Calculated properties

| Compound | Space group | Case | Theory | Result |
|---|---|---|---|---|
| NiVSi | F-43m, no. 216 | shear strain of +3.38% between the [001] and [110] directions | GGA-PBE | DOS within ~0.2 eV of EF 1.313 states/eV per atom; average band velocity magnitude at EF 1.446 10⁵ m/s; spin polarization near the Fermi level 78.13 %; highest spin moment of any atom 0.717 μB |
| Ge2NI | Pmn21 | - | GLLB-SC | calculated Eg (direct) 1.541 eV |